At the HSE level, a neutral vacancy on the In sublattice (V_In) (6-fold site) in In₇Ag₄Au (No. 38) (24-atom simulation cell, with respect to the elemental phases) (remark: doubtful: it includes the strain energy of another functional's geometry) shows an E_form of 0.7 eV.
According to GGA-PBEsol, Pd₇Ti₃ (No. 12) has a formation energy per atom of -0.7 eV atom⁻¹.
According to HSE, In₂Se₅ (100) (No. 87) (10.9 Å slab) has an electron affinity (EA) of 4.4 eV.
Measurements on Zn2K3F7 (I4/mmm) find a = 4.063, c = 21.22 Å (Sr3Ti2O7 type). According to r²SCAN, Ruddlesden-Popper Zn₂K₃F₇ has a unit-cell edge length a of 4.054 Å and a lattice constant c of 21.10 Å.
At the r²SCAN level, Cl at the Se position (Cl_Se) in NpOSe (No. 129) (1 out of 8) shows a total magnetic moment per cell of 25 μ_B and a maximum atom-resolved spin moment of 2.929 μ_B.
At the HSE level, the (010) surface of CdZn2S3 (Cc) (17.6 Å film) shows an ionization potential (IP) of 6.6 eV.
At the r²SCAN level, Al substituting for Mo in Mo2Ga2C (P63/mmc) (25% Al) shows a unit-cell edge length a of 2.991 Å, a lattice constant c of 18.32 Å, an avg. dopant–NN distance (3 neighbors) of 2.035 Å and a change in average atomic volume of -1.544 %.
At the GGA-PBEsol level, the (001) surface of CoNiSi2 (P21) (8.8 Å film) shows a specific surface energy of 1.5 J m⁻².
At the DFT-LDA level, a neutral vacancy on the Tl sublattice (V_Tl) (14-fold site) in FeTl₃Cl₅ (No. 69) (36-atom supercell) shows a total magnetic moment per cell of 17 μ_B and a maximum atom-resolved spin moment of 3.427 μ_B.
At the r²SCAN level, neutral H in an interstitial position (Hᵢ) in Zr₈C₄O₃ (No. 12) (30-atom simulation cell, with respect to the elemental phases) shows an E_form of -0.5 eV.
At the r²SCAN level, neutral H in an interstitial position (Hᵢ) in HgCd₇Se₇Te (No. 8) (32-atom simulation cell, with respect to the elemental phases) shows an E_form of 1.4 eV.
According to mBEEF, a (100) film of LaZnAs2 (about 8 Å thick (on the ordered crystal's own axes), with Cd for the outermost Zn) has a computed E_g of 0.0 eV.
At the GGA-PBEsol level, ZnVO3 (Cmcm) shows a transverse wave speed c_T in a polycrystalline solid of 2.671 km/s and a θ_D^el of 374.5 K.
At the r²SCAN+D4 level, I at the Se position (I_Se) in Zn₃SSeTe (No. 44) (1 out of 5) shows a substitutional energy of 2.1 eV.
In the lab, FeP4 (monoclinic, P21/c) shows a band gap of 0.32 eV (300 K, thermal gap, twice the resistivity activation energy, resistivity vs temperature). According to GGA-PBEsol, FeP₄ (No. 20) has a computed smallest direct gap of 1.088 eV.
At the SOGGA11 level, a neutral vacancy on the O sublattice (V_O) (site 4 of 4) in Dion–Jacobson layered perovskite Nb₃Ba₂CsO₁₀ (32-atom simulation cell, with respect to the elemental phases) (remark: doubtful: it includes the strain energy of another functional's geometry) shows an E_form of 5.0 eV.